Calculated properties

When CaMg2Al (space group Cmcm) is calculated with DFT (r2SCAN), the average volume per atom is 25 A^3/atom. When NiIrO4 (space group P2/c) is calculated with r²SCAN+U shifted to the HSE06 gap, the long-wavelength index of refraction is 3.50, the ion-clamped dielectric constant is 12.3, the real refractive index (589 nm) is 4.03, the optical birefringence (λ → ∞) is 0.125, the optical anisotropy Δn (589 nm) is 0.683 and the photon energy hν at the 1 per micron onset of direct absorption is 1.27 eV. When YPd3S4 (space group Pm-3n) is calculated with DFT (r2SCAN), the EFG V_zz (Y) is 0.00 ×10²¹ V/m², the EFG V_zz (S) is -10.3 ×10²¹ V/m², the (V_xx − V_yy)/V_zz at the S site is 0.00, the absolute value of eQV_zz/h at the sulfur nucleus is 17.2 MHz and the highest zero-field quadrupole resonance frequency of the S nuclei is 8.61 MHz. We ran DFT (r2SCAN) on SrYB12 (space group P4/mmm) and found that its ε″ (interband, 0.5 eV) is 8.2, its ε″ (interband, 0.75 eV) is 4.2, its ε″ (interband, 1 eV) is 10, its ε″ (interband, 1.25 eV) is 3.2, its ε″ (interband, 1.5 eV) is 1.6 and its ε″ (interband, 2 eV) is 0.83. We ran r²SCAN+rVV10 on C26H48Cl2P2Pd (space group P1) and found that its ⟨q_Bader⟩(Pd) is 0.22 e, its ⟨q_Bader⟩(C) is -0.12 e, its ⟨q_Bader⟩(P) is 1.85 e, its ⟨q_Bader⟩(H) is 0.01 e and its ⟨q_Bader⟩(Cl) is -0.63 e. When CaY3Co (space group Pm-3m) is calculated with DFT (r2SCAN), the real part ε_1 of the complex permittivity for 633 nm light is -4.0 and the optical dielectric constant (imaginary part, 633 nm) is 17. We ran r²SCAN+rVV10 on Pb5H2Cl12 (space group P-1) and found that its ⟨q_Bader⟩(Pb) is 1.36 e, its ⟨q_Bader⟩(H) is 0.40 e and its ⟨q_Bader⟩(Cl) is -0.63 e. When Sr5Ag2Zn (space group I4/mcm) is calculated with DFT (r2SCAN), the average volume per atom is 36 A^3/atom. We ran DFT (r2SCAN) on La3Fe2Cu2Si4 (space group Immm) and found that its N(E_F) is 0.49 per eV per atom. When NaLi2Ni(CO3)(PO4) (space group P21) is calculated with r²SCAN+U, the average volume per atom is 10 A^3/atom. We ran DFT (r2SCAN) on Ba2CuTaO6 (space group Fm-3m) and found that its formation energy is -2.6 eV per atom. We ran DFT (r2SCAN) on Y2Ni4AgGe3 (space group P-4m2) and found that its spectral position of the reflectivity minimum is 410 nm and its dip reflectivity R_dip is 36 %.